First-principles data

| Formula | Case | Method | Remark | Result |
|---|---|---|---|---|
| the aqueous cleavage of the Ga-As bond of Ga(OH)2(H2O)-AsH2 (a cluster model of GaAs) by OH⁻ | 2 further explicit waters, etchant at 1 mol/L, hydrolysis | r²SCAN-D4/SMD//B3LYP-D4 | this method missed its lab check; the change with temperature is unreliable; the metal has fewer neighbors than in many solids, so may react far more easily than its film; the metal may hold too few waters; ωB97M-V's barriers on metals are below measured ones | log10 of the pseudo-first-order Eyring rate constant per bond in s⁻¹ at 80 °C and 1 mol/L etchant -0.1 |
| the aqueous cleavage of the Si-Si bond of SiH(SiH3)2-SiH3 (a cluster model of silicon) by F⁻ | 2 further explicit waters, etchant at 1 mol/L, associative path | LC-ωPBE-D3(BJ)/SMD//B3LYP-D4 | this method missed its lab check; the change with temperature is unreliable | log10 of the pseudo-first-order Eyring rate constant per bond in s⁻¹ at 80 °C and 1 mol/L etchant -6.0 |
| aqueous-phase reaction MoO2(OH)-OMoO2OH + H2C2O4 breaking the Mo-O bond (cluster model of MoO3) | 3 additional explicit water molecules, 1 M etchant, pathway in which the metal first binds the incoming group | r²SCAN-D4/SMD//B3LYP-D4 | this method missed its lab check; the change with temperature is unreliable; rough, as its top isn't a saddle; the metal has fewer neighbors than in many solids, so may react far more easily than its film; the metal may hold too few waters; ωB97M-V's barriers on metals are below measured ones; forms with a further bridge, which can be much lower, were left out | log10 of the pseudo-first-order Eyring rate constant per bond in s⁻¹ at 80 °C and 1 mol/L etchant 7.6 |
| the aqueous oxidation of the Si-Sb bond of SiH2(OH)-SbH2 (a cluster model of antimony-doped silicon) by peracetic acid | 3 further explicit waters, etchant at 1 mol/L, multistep oxidation | LC-ωPBE-D3(BJ)/SMD//B3LYP-D4 | this method missed its lab check | log10 of the pseudo-first-order Eyring rate constant per bond in s⁻¹ at 25 °C and 1 mol/L etchant -4.0 |
| aqueous-phase rupture of the Ge–N linkage in GeF3-NH2, a molecular model of surface-oxidised germanium nitride, by water alone | associative pathway in pure water, 3 extra explicit H2O | r²SCAN-D4/SMD//B3LYP-D4 | this method missed its lab check; the change with temperature is unreliable | lg(k/s⁻¹) per bond from Eyring theory in pure H2O at 80 °C 1.5; lg(k/s⁻¹) per bond from Eyring theory in pure H2O at 160 °C 3.6 |
| the aqueous cleavage of the Ge-H bond of GeH3-H by HF2⁻ with NH4⁺ | 3 further explicit waters, etchant at 1 mol/L, its parts already together, direct path with no adduct | PBE0-D3(BJ)/SMD//B3LYP-D4 | this method missed its lab check; the change with temperature is unreliable; ωB97M-V's barriers for Ge and SiGe are far above those from measured etch rates | per-bond log10 TST rate (rate in s⁻¹) for 1 M preassociated etchant at T = 80 °C -6.3 |
| HO2⁻-mediated oxidation of the Si-C linkage of Si(OH)2F-CH3 (cluster model of low-k OSG) in water | 3 extra explicit H2O, [etchant] = 1 M, multistep oxidation pathway | PBE0-D3(BJ)/SMD//B3LYP-D4 | this method missed its lab check; the change with temperature is unreliable | log10 of the pseudo-first-order Eyring rate constant per bond in s⁻¹ at 80 °C and 1 mol/L etchant -4.0 |
| aqueous cleavage of the Sn-O bond of Sn(CH3)(OH)2-OSn(OH)2CH3 (a cluster model of a tin-oxo resist) by water | +3 explicit H2O, pure H2O, hydrolysis | LC-ωPBE-D3(BJ)/SMD//B3LYP-D4 | this method missed its lab check; the change with temperature is unreliable; the metal has fewer neighbors than in many solids, so may react far more easily than its film; the metal may hold too few waters; ωB97M-V's barriers on metals are below measured ones; forms with a further bridge, which can be much lower, were left out | lg(k/s⁻¹) per bond from Eyring theory in pure H2O at 80 °C 9.7; lg(k/s⁻¹) per bond from Eyring theory in pure H2O at 160 °C 8.9 |
| aqueous cleavage of the Ge-Ge bond of Ge(OH)-Ge at a corner of a ten-atom cage cut from germanium and capped with H, as on a (111) face (a cluster model of germanium) by F⁻ | 3 extra explicit H2O, [etchant] = 1 M, direct route, no adduct | PBE0-D3(BJ)/SMD//B3LYP-D4 | this method missed its lab check; the change with temperature is unreliable; ωB97M-V's barriers for Ge and SiGe are far above those from measured etch rates | log10 of the pseudo-first-order Eyring rate constant per bond in s⁻¹ at 80 °C and 1 mol/L etchant -9.6 |
| aqueous cleavage of the Si-Si bond of SiH(OSiH3)(SiH3)-SiH3 (a cluster model of silicon's native oxide) by water (helped by H3PO4) | 1 M etchant, 3 more waters treated explicitly, associative channel | ωB97M-V/C-PCM//B3LYP-D4 | this method missed its lab check; the change with temperature is unreliable | log10 of the pseudo-first-order Eyring rate constant per bond in s⁻¹ at 80 °C and 1 mol/L etchant -8.7; log10 of the pseudo-first-order Eyring rate constant per bond in s⁻¹ at 160 °C and 1 mol/L etchant -6.8 |
| the aqueous cleavage of the Si-O bond of Si(OH)F2-OSiH3 (a cluster model of SiO2) by HF | 1 further explicit water, etchant at 1 mol/L, associative path | ωB97M-V/C-PCM//B3LYP-D4 | this method missed its lab check; the change with temperature is unreliable | log10 of the pseudo-first-order Eyring rate constant per bond in s⁻¹ at 80 °C and 1 mol/L etchant 2.4 |
| the aqueous cleavage of the Si-O bond of Si(OSiH3)(OH)2-OSiH3 (a cluster model of SiO2) by water | 6 further explicit waters, in pure water, associative path | r²SCAN-D4/SMD//B3LYP-D4 | this method missed its lab check; the change with temperature is unreliable | lg(k/s⁻¹) per bond from Eyring theory in pure H2O at 80 °C 1.4; lg(k/s⁻¹) per bond from Eyring theory in pure H2O at 160 °C 1.6 |